Computed values

Compound & Symmetry & Case & Functional & Remark & Result \\
\hline
polar Pca2₁ phase of Hf$_{0.5}$Zr$_{0.5}$O$_2$ with 3.12 cat.% Ba and 6.25 cat.% Ta & - & unstressed, disorder represented by a single Zr$_{15}$Hf$_{14}$Ta$_2$BaO$_{64}$ quasirandom cell & GGA-PBEsol & not checked against measurements & mean optical permittivity 5.39 \\
Si on Ga's site near the interface of amorphous SiO2 on amorphous InGaZnO4 & - & 6.2 Å into the amorphous InGaZnO4 from interface 2, at a site bonded to 5 O, Fermi level at the VBM of amorphous InGaZnO4, against Si and α-Ga & HISS & one site in one model; not converged with the cell's size; a hybrid's energy for a metal is a doubtful reference; not checked against measurements & formation energy (charge +1) -5.51 eV \\
Al3Hf & I4/mmm & free-standing 0.47 nm thick (112) film, D022 structure, 2 atomic layers, 300 K, current along [1-10] & r²SCAN & not checked against measurements & ballistic conductance per width 2.24 G₀/nm; ballistic conductance per cross-sectional area 0.369 ×10¹⁵ S/m²; ratio to the bulk's ballistic conductance per area 0.794; ratio to the bulk's conductivity (at the same constant relaxation time) 0.587 \\
amorphous In-Ga-Zn-O (In:Ga:Zn = 1:1:4) & - & Ga atom (bonded to 4 O; 2.56 Å from the defect) at interstitial H (charge -1; as a hydroxyl; nearest metals Ga at 2.4 Å, Ga at 2.6 Å, Ga at 2.6 Å, Zn at 2.7 Å and Zn at 2.8 Å) & HSE06 on r2SCAN geometries & such values missed their lab check; a learned potential made the glass; it may ionize in a larger cell; metals trap two of the electrons, and in HSE06 such forms are almost never as stable as charge +1; includes a lasting rearrangement of the glass & quadrupole coupling C_Q of ⁷¹Ga -11.1 MHz \\
clean AlN(10-10) surface & - & C atom (bonded to 3 H and Si; one of 6 alike) of intact adsorbed SiMe3(NHSiMe3), at a coverage of 0.59/nm² & PBEsol ΔSCF on r2SCAN+rVV10 geometries & not checked against measurements; at best metastable, as a reacted form is lower & core-level C 1s binding-energy shift (relative to C bonded to 3 H and Si in gaseous SiMe3(NHSiMe3)) 0.51 eV \\
ScAl & Pm-3m, cubic & freestanding NW (wire axis ∥ [110], D = 0.78 nm), wire stoichiometry Al$_6$Sc$_6$, 12 atoms in the 1D unit cell & r²SCAN & - & share of the bulk's bonds lost in the ideal cut (bonds of up to 3.51 Å) 39 %; share of undercoordinated atoms in the ideal cut 92 % \\
C$_2$H$_2$ adsorbed on Si-terminated ZrSi$_2$(021) (axes c < a < b) & - & - & detailed balance with unit sticking on optB88-vdW//rev-vdW-DF2 & the same calculation in rev-vdW-DF2 missed its lab check on binding energies & log10 of the desorption rate constant in s⁻¹ (200 °C) -8.3; log10 of the desorption rate constant in s⁻¹ (300 °C) -3.9; log10 of the desorption rate constant in s⁻¹ (400 °C) -0.8 \\
W(110), with half a layer of O in threefold hollows (2×1) & - & band of the W-O stretch of O bonded to Hf and three W (mixed with the Hf-O stretch of O bonded to Hf and three W; Hf-O stretch of O bonded to Hf and two W; the highest in wavenumber of 3 such; one mode per cell) at the reacting site after the step HfCl4 → HfCl3* + Cl*, 1.1 nm² cell & r2SCAN+rVV10 & such values missed their lab check in r2SCAN+rVV10; the product may have lower forms & harmonic wavenumber 563 cm-1 \\
amorphous In-Ga-Zn-O (In:Ga:Zn = 1:1:2) & - & O atom (bonded to 2 Ga and 1 Zn; 2.91 Å from the defect) at an O vacancy holding one H (charge -1; as H on metal; the missing O was bonded to 2 Ga and 1 Zn; nearest metals Ga at 1.5 Å, Ga at 1.7 Å, Zn at 2.1 Å, Zn at 3.2 Å and Zn at 3.4 Å) & LAK on r2SCAN geometries & such values missed their lab check; a learned potential made the glass; metals trap two of the electrons, and in HSE06 such forms are almost never as stable as charge +1 & quadrupole coupling C_Q of ¹⁷O 4.86 MHz \\
hydroxylated α-Al2O3(0001), with 15.3 bridging OH per nm² & - & reaction O-H* + SiMe3(OMe) → O-SiMe3* + MeOH (first ligand exchange), 1.37 nm² cell & ωB97M-V//r2SCAN+rVV10 & r2SCAN+rVV10 missed its lab check on barriers; the path ends above the lowest product, and the step's own rise may be far lower & overall barrier (largest rise from any state to a later one, desorption included) 2.25 eV \\
NiSi & Pnma, orthorhombic & defect pair of platinum and off-center nitrogen, each replacing one nickel atom,, MnP structure type, 96-site cell, separated by 3.56 Å (3.85 Å between the unrelaxed lattice sites), 1 common host neighbour(s), N with 3 Si and 1 Ni neighbours & r²SCAN & - & shortest N-Si distance 1.80 Å; displacement of N off the lattice site 1.03 Å \\
ferroelectric LiNbO$_3$ & - & Br$_\text{O}$ & G0W0@r2SCAN + r2SCAN relaxation energies & an unsure finite-size correction; the host's gap is unsure; not converged with the cell's size; not checked against measurements & transition level above valence band (+7/+5) 1.02 eV \\
a free-standing (001) film of 6 cation layers cut from polar orthorhombic (Pca21) HfO2 & - & polar axis c, with 2 × (O added as a peroxide) on each face per 26 Å² cell, faces named by its polarization as cut & r2SCAN+rVV10 & not checked against measurements; the film left that phase as it relaxed, and what it became depends on the search & excess stress per face along the cell's 5.01 Å edge (positive if tensile) -2.22 N/m \\
Ge & Fd-3m, cubic & O interstitial at the (111) coherent twin boundary, defect charge of 0 & HSE06 on r2SCAN geometries (VASP) & not checked against measurements & segregation energy (on the lowest site in the fault, negative if bound) -0.096 eV \\
zinc-blende GaP & F-43m & Mg on Ga's site next to a vacancy of P, in its lowest form at each charge & r²SCAN & not checked against measurements & lowest principal value of the elastic dipole (positive if it expands the crystal) (charge 0) -4.9 eV; middle principal value of the elastic dipole (positive if it expands the crystal) (charge 0) -3.4 eV; highest principal value of the elastic dipole (positive if it expands the crystal) (charge 0) -3.4 eV \\
interstitial O near the interface of Al2O3 on cation-terminated In0.5Ga0.5As(001) & - & 6.0 Å into the In0.5Ga0.5As from interface 2, the lower cation-terminated (001) face of In0.5Ga0.5As against Al2O3, bonded to 1 As + 1 Ga + 1 In at charge +2, bonded to 2 Ga + 2 In at charge -2, Fermi level at the VBM of In0.5Ga0.5As, against O2 molecules & HSE & one site in one model; its depth differs with its charge; not checked against measurements & formation energy (charge +2) -1.22 eV; formation energy (charge +1) -0.95 eV; formation energy (charge -2) 1.07 eV \\
Si-terminated PtSi(011) (axes b < a < c) with 10.1 Si per nm² preadsorbed plus adsorbed atomic F & - & periodic surface cell of 1.58 square nanometres & optB88-vdW//rev-vdW-DF2 & the same calculation in rev-vdW-DF2 missed its lab check on clean surfaces & adsorption energy (negative if bound) -5.54 eV; change in adsorption energy from the clean surface (positive if weaker) 0.11 eV \\
Ti & P63/mmc & free-standing 2.32 nm thick (0001) film, 10 atomic layers & PBEsol on rescaled r2SCAN geometries & not checked against measurements & excess energy over the bulk crystal (0 K) 0.198 eV/atom; excess energy per nominal surface area (0 K) 2.17 J/m² \\
α-cristobalite SiO2(101) with 4.9 single silanols per nm² & - & band of the rock of CH3 bonded to N (mixed with the antisymmetric N-C stretch of CH3 bonded to N; the 2nd highest in wavenumber of 3 such; 8 modes per cell) at the reacting site after the step O-H* + Mo(NMe2)4 → O-Mo(NMe2)3* + HNMe2, 1.6 nm² cell & GGA-PBEsol & not checked against measurements; the product may have lower forms; rough, from few k-points & infrared intensity (per cell, summed over both in-plane directions) 39 km/mol \\
hexagonal La2O3 & P-3m1 & N on O's site next to N on O's site, charge +3, spin 1/2, on the O site with 4 La at a mean 2.39 Å and the O site with 4 La at a mean 2.39 Å, about Ci symmetry, nucleus: La with 6 O at 2.35 to 3.04 Å and 2 N at 2.58 to 2.61 Å, 2.58 Å from the atom with the most spin, mean of 2 alike & DD-PBE0 on HSE06 geometries & - & net spin on the atom (in its Voronoi cell) 0.036 electrons \\
argutite (GeO$_2$) & - & Sn$_\text{i}$, in the most stable geometry along its diffusion pathway & r²SCAN & not checked against measurements & lowest principal value of the elastic dipole (positive if it expands the crystal) (charge +4, Fermi level at the valence band top) 36.7 eV; middle principal value of the elastic dipole (positive if it expands the crystal) (charge +4, Fermi level at the valence band top) 37.6 eV; highest principal value of the elastic dipole (positive if it expands the crystal) (charge +4, Fermi level at the valence band top) 60.7 eV \\
Al on Ga's site with added H near the interface of amorphous SiO2 on β-Ga2O3(-201) & - & 2.5 Å into β-Ga$_2$O$_3$ from interface 1 & HISS & one site in one model; a metastable level in HSE06; its depth differs with its charge; the same calculation in HSE06 missed its lab check & transition level above valence band of β-Ga2O3 (+2/+1) 0.88 eV \\
amorphous In-Zn oxide (In:Zn = 1:1) & - & O atom (bonded to 3 In and 1 Zn; to 2 In and 1 Zn without the defect; 3.82 Å from the defect) at an O vacancy (charge 0; the missing O was bonded to 1 In and 3 Zn; nearest metals In at 1.9 Å, Zn at 2.0 Å, Zn at 2.3 Å, Zn at 2.4 Å and In at 2.9 Å) & r²SCAN & not checked against measurements; a learned potential made the glass; it may ionize in a larger cell; with the core hole its sign may differ & initial-state O 1s binding-energy shift (relative to its element's mean in the defect-free film) 0.16 eV; initial-state O 1s binding-energy shift (relative to the same atom without the defect) 0.08 eV \\
exchange reaction Hf(CH$_3$)$_3$Cl(g) + Al(CH$_3$)$_3$(g) → Hf(CH$_3$)$_4$(g) + Al(CH$_3$)$_2$Cl(g) & - & - & ωB97X-D3(BJ) & - & Hf-Cl distance (reacting bond in the first reactant) 2.36 Å; Hf-Cl Mayer bond order (reacting bond in the first reactant) 1.06; Hirshfeld charge on the Hf in the first reactant 0.76 e; Al-C distance (reacting bond in the second reactant) 1.96 Å; Al-C Mayer bond order (reacting bond in the second reactant) 1.05; Hirshfeld charge on the Al in the second reactant 0.59 e \\